Calculated properties

Rb2NpO2Cl4 (C2/m, monoclinic)
functional: r2SCAN+rVV10
net spin moment: 0.11 μB/atom